DFT results

Formula; System; Theory; Remark; Binding energy to the surface (negative if bound) [eV]
W(NtBu)2(NMe2)2 adsorbed on fluorinated α-Al2O3(0001), with 15.3 bridging F per nm²; undissociated, 0.73 molecules/nm²; RPBE-D3//r2SCAN+rVV10; not checked against measurements; -0.76